According to HSE06 hybrid DFT, the (1 1 0) facet of PdNbSi (Pnma, No. 62) (d_slab = 8.1 Å) (remark: doubtful: it includes the strain energy of another functional's geometry) has a surface energy γ of 2.41 J/m2.

According to DFT (PBEsol), As on the Bi site in BiCu₄Mg (F-43m, No. 216) (1-in-4 replacement) has a ΔE_sub of -0.12 eV.